Computed values

NbPd₂Al (P4/mmm) by MACE-MPA-0 (machine-learned potential) (remark: without LO-TO splitting) → maximum zone-center phonon frequency (no LO-TO splitting) 295 1/cm